Computed values

| Compound | Symmetry | Functional | Result |
|---|---|---|---|
| Bi2AuAgBa | P21/m, #11 | r2SCAN+rVV10 | nearest-neighbour Ag–Bi distance 2.81 Å; nearest-neighbour Au–Bi distance 2.89 Å; nearest-neighbour Ba–Au distance 3.38 Å |
| BiCu2Y2 | P4/mbm, #127 | r2SCAN | dNN(Cu–Cu) 2.44 Å; nearest-neighbour Cu–Bi distance 2.94 Å; nearest-neighbour Y–Cu distance 2.96 Å |
| AlSc3N | Cmmm, #65 | r2SCAN | bare plasma frequency ωpl 2.22 eV; Fermi velocity vF (rms) 2.51 ×10⁵ m/s; bulk resistivity × electron mean free path 26.2 ×10⁻¹⁶ Ω m²; smallest principal plasma frequency 1.54 eV; ωp,max 2.71 eV; product of resistivity and electron mean free path along the most favourable axis 17.2 ×10⁻¹⁶ Ω m² |
| AuPdMg | P63/mmc, #194 | r2SCAN | absorptive part ε2 of the interband dielectric function averaged from 800 to 2500 nm 19 |